Within DFT (r2SCAN), a (110) slab of inverse spinel Fe2NiO4 (Imma, orthorhombic) is found to have a surface energy per unit area of 1.4 J m⁻².